Calculated properties

Cu(111) (clean surface), I atom (bonded to C, and to 2 Cu of the surface) of intact adsorbed EtI, coverage 1.14 per nm² by r2SCAN ΔSCF on r2SCAN+rVV10 geometries (remark: not checked against measurements) -> core-level I 3d5/2 binding-energy shift (relative to I bonded to C in gaseous EtI, after adding the adsorbate-free surface's work function) -1.00 eV, initial-state part of the I 3d5/2 shift (relative to I bonded to C in gaseous EtI, after adding the adsorbate-free surface's work function) 2.18 eV, final-state (screening) part of the I 3d5/2 shift (relative to I bonded to C in gaseous EtI, after adding the adsorbate-free surface's work function) -3.18 eV
ruthenium (0001) bearing a complete H adlayer in the fcc positions, I atom (in I3Si; bonded to Si; one of 3 alike) of reacted SiI4 (split into I3Si (on Ru) and I (on Ru)), coverage 0.99 per nm² by PBEsol ΔSCF on r2SCAN+rVV10 geometries (remark: not checked against measurements; other products may be lower) -> core-level I 3d5/2 binding-energy shift (relative to I bonded to Si in gaseous SiI4, after adding the adsorbate-free surface's work function) -2.23 eV
CH3-functionalized a-SiO2 with 4.1 Si-CH3 sites per nm², I atom (in HfI3; bonded to Hf; one of 3 alike) of reacted HfI4 (split into HfI3 (on O) and I (on Si)), coverage 0.69 per nm² by HSE06 ΔSCF on r2SCAN+rVV10 geometries (remark: not checked against measurements; one small patch, and a learned potential made the glass; other products may be lower) -> core-level I 3d5/2 binding-energy shift (relative to I bonded to Hf in gaseous HfI4) -1.25 eV
clean (0001) face of Al2O3 in the alpha phase, I atom (bonded to Al of the surface) of reacted TiI4 (split into I3Ti (on Al and O) and I (on Al)), coverage 0.73 per nm² by PBEsol ΔSCF on r2SCAN+rVV10 geometries (remark: not checked against measurements; other products may be lower) -> core-level I 3d5/2 binding-energy shift (relative to I bonded to Ti in gaseous titanium tetraiodide) -2.52 eV
bare Si(100), with buckled dimers (p(2×2)), I atom (bonded to Hf; one of 2 alike) of intact adsorbed HfI4, coverage 0.85 per nm² by HSE06 ΔSCF on r2SCAN+rVV10 geometries (remark: not checked against measurements) -> core-level I 3d5/2 binding-energy shift (relative to I bonded to Hf in gaseous HfI4) -2.36 eV